Simulation summary

r2SCAN+U gives quadruple perovskite Mn$_4$Cu$_3$CeO$_{12}$ an electron occupation of the 3d subshell per manganese atom of 4.8, a centre of gravity of the occupied Mn 3d states with respect to the Fermi energy of -4.77 eV, an electron occupation of the 2p subshell per oxygen atom of 5.0 and a centre of gravity of the occupied O 2p states with respect to the Fermi energy of -4.37 eV. r2SCAN+rVV10 predicts that Sn$_2$PuRbF$_8$ [P2/m] has an electron occupation of the 4p subshell per rubidium atom of 6.0, a mean energy of the filled rubidium 4p states measured from the valence band edge of -10.86 eV, an electron occupation of the 6d subshell per plutonium atom of 1.0, a mean energy of the filled plutonium 6d states measured from the valence band edge of -6.46 eV, an electron occupation of the 5f subshell per plutonium atom of 5.2 and a mean energy of the filled plutonium 5f states measured from the valence band edge of -0.40 eV.